DFT results

According to rev-vdW-DF2//r²SCAN+rVV10, the etch step *Al + *OH + HCl(g) + H2O(g) → *Al-Cl + H2O(g) + H2O(g) (HCl turning OH into H2O, with H2O as the proton's relay) on hydroxylated α-Al2O3(0001), with 15.3 bridging OH per nm² (1.37 nm² cell) (remark: not checked against measurements; a barrierless path may exist; a higher saddle may lie on the way; a lower path may exist; the saddle covers only a later part of the step; the saddle may be that of another motion) has a transition-state energy relative to the initial state of the path of 0.93 eV, a transition-state energy vs. reactants at infinite separation of -0.40 eV and an effective activation energy Ea,eff (largest uphill climb from any state to a later one, desorption included) of 1.64 eV. According to rev-vdW-DF2//r²SCAN+rVV10, the reaction MoCl4* → MoCl3* + Cl* (further dissociation; following MoCl5 → MoCl4* + Cl*; the grafted Mo is bonded to four Mo of the surface) on clean molybdenum (110) surface (surface cell area 1.12 nm²) (remark: not checked against measurements) has an activation energy barrier (Ea) of 0.18 eV. At the HSE06-D3(BJ)//r²SCAN+rVV10 level, the reaction O-AlMe2* + NH2 → O-AlMe(CH2)* + NH3 (hydrogen abstraction by a radical; following O-H* + AlMe3 → O-AlMe2* + CH4; the grafted Al is bonded to one O and one OH of the surface) on hydroxylated α-cristobalite SiO2(101) (single silanols, 4.9 OH/nm²) (1.63 nm² surface cell) (remark: not checked against measurements; depends by tenths of an eV on whether the radical is hydrogen-bonded; depends on whether the radical takes a hydrogen bond) shows a forward barrier from the adsorbed state of 0.22 eV, a relative energy of the TS (separated reactants = 0) of -0.10 eV, an activation barrier for the reverse reaction, starting from the adsorbed products of 0.67 eV and a maximum rise in energy from any state to a later one on the full reaction and desorption profile of 0.34 eV. According to r²SCAN+rVV10, the reaction Cl* + BuSH → SBu* + HCl (BuSH = butanethiol) on β-Si3N4(0001) with 6.0 Cl and 6.0 NH per nm² (1.50 nm² cell) (remark: this method missed its lab check on barriers) has an activation energy Ea referenced to the adsorbed state of 1.91 eV and an ETS − E(separated reactants) of 1.54 eV. According to optB88-vdW//r²SCAN+rVV10, the reaction Mo(C6H6)2 → Mo(C6H6)* + C6H6 on amorphous WO3 with 4.1 OH per nm² (a model of tungsten's native oxide) (1.46 nm² cell) (remark: r2SCAN+rVV10 missed its lab check on barriers; a lower path may exist; an electron probably moves on adsorption; from a constrained structure, not a true saddle; may be too low, as electrons probably enter the slab's coarsely sampled conduction band; one patch of a glass that a learned potential made; the adsorbed molecule is an ion) has an activation energy Ea referenced to the adsorbed state of 0.98 eV. According to r²SCAN+rVV10, the etch step *Ga + *NH2 + HF(g) → *Ga-F + NH3(g) (HF turning NH2 into NH3; once the site has reacted with 2 HF) on (10-10) face of GaN with no preadsorbed species (0.99 nm² supercell) (remark: not checked against measurements) has a forward barrier from the adsorbed state of 1.71 eV, a relative TS energy (separated reactants = 0) of 0.70 eV and an Ea,rev (from adsorbed products) of 0.83 eV. According to HSE06-D3(BJ)//r²SCAN+rVV10, the reaction AsH3(g) → AsH2* + H* (dissociative adsorption) at two neighbouring top atoms (bare Si and bare Si) on H-terminated Si(111) except at the reaction site (surface cell area 1.15 nm²) (remark: r2SCAN+rVV10 missed its lab check on barriers; a barrierless path may exist) has an Ea (relative to the adsorbed state) of 0.01 eV, a saddle-point energy relative to the separated reactants of -0.95 eV and an energy barrier of the reverse step of 1.94 eV. At the HSE06-D3(BJ)//r²SCAN+rVV10 with a ωB97M-V cluster correction level, the etch step (*Ge)2(*GeF)GeF + HF(g) → (*Ge)(*GeF)GeF2 + *GeH (HF breaking the Ge-Ge back bond) on Ge(100)(2×1) with two F atoms per dimer (one on each Ge) (1.28 nm² supercell) (remark: r2SCAN+rVV10 missed its lab check on barriers) shows a forward barrier from the adsorbed state of 1.89 eV, a relative TS energy (separated reactants = 0) of 1.39 eV and an Ea (reverse) of 1.16 eV. At the ωB97M-V//r²SCAN+rVV10 with a CCSD(T) cluster correction level, the reaction SiH2Cl* + H* → SiH2* + HCl(g) (elimination from an adsorbed fragment; the group's Cl leaves with the other site's H, and its Si atom bonds to that site) at an atom of a step's edge and the lower terrace's nearest (Si-SiH2Cl and C-H) on otherwise H-passivated 4H-SiC(000-1) surface with bilayer-high steps (surface cell area 2.62 nm²) (remark: not checked against measurements) shows an activation energy barrier (Ea) of 3.22 eV and an Ea,rev (from adsorbed products) of 1.75 eV. At the rev-vdW-DF2//r²SCAN+rVV10 level, the reaction Ru(PhEt)(Et-chd) → Ru(PhEt)* + Et-chd* (Ru(PhEt)(Et-chd) = (1-ethyl-1,4-cyclohexadiene)(ethylbenzene)ruthenium) on Ru(0001) (clean surface) (1.01 nm² surface unit cell) (remark: r2SCAN+rVV10 missed its lab check on barriers; a higher saddle may lie on the way; crowded by its periodic images; the adsorbed molecule has a nearly broken bond) shows an activation energy Ea referenced to the adsorbed state of 1.16 eV. According to RPBE//r²SCAN+rVV10, the reaction C6H6N* + NH3 → aniline + NH2* at a full inhibitor layer of aniline (bound by aniline → C6H6N* + ½ H2; 5.4 per nm²) on bare Cu(111) (1.48 nm² cell) (remark: r2SCAN+rVV10 missed its lab check on layers' densities and losses; the reference surface relaxed to a lower form) has an activation energy Ea referenced to the adsorbed state of 0.31 eV, an ETS − E(separated reactants) of 1.19 eV, a final-state energy with products adsorbed, relative to reactants at infinite separation of -0.16 eV, a ΔE, separated reactants → separated products of -1.54 eV and a by-product desorption energy of -1.38 eV. According to r²SCAN+rVV10, the reaction [C5H7O2]* + WCl5 → Cl* + [C5H7O2]WCl4* at a full inhibitor layer of acetylacetone (enol) (bound by Hacac → C5H7O2* + ½ H2; 2.7 per nm²) on W(110) (clean surface) (1.48 nm² surface unit cell) (remark: not checked against measurements; from a constrained structure, not a true saddle; the adsorbed precursor is ionized, so this holds only at about one per cell; the top may be a constrained point on the way into the layer) has an activation energy Ea referenced to the adsorbed state of 0.89 eV.